- SrLa₇ (010) surface (Immm, no. 71), 11.4 Å film: MS1 work function 2.82 eV
- GaBNP (C2/m, no. 12), two-dimensional structure, 3 layers: r2SCAN+D3(BJ) electron affinity 3.96 eV
- Ti3AsSe3 (P63/m), (10-10) surface, 8.5 Å film: HSEsol theoretical band gap 0.00 eV
- MgPd4Sb (C2/m), neutral Sb-on-Pd antisite (next to 2 Mg, 7 Pd and 3 Sb), 36-atom cell: BEEF-vdW density of states within about 0.4 eV of the Fermi level 0.370 states/eV per atom